Calculated properties

According to DFT (r2SCAN), the (010) surface of Gd4Ti3O12 (space group P-1) has a surface energy of 0.99 J/m².

According to DFT (r2SCAN), Nb₃Cr₂ScO₁₂ (space group P2/c) has a net moment of 0.00 μB per atom.